{"formula": "Ca2Cu3AlGe4", "sg": "P-4m2, no. 115", "case": "neutral O in an interstitial position (O_i), 30-atom simulation cell, with respect to the elemental phases", "xc": "mBEEF", "remark": "doubtful: it includes the strain energy of another functional's geometry", "formation energy [eV]": -2.3}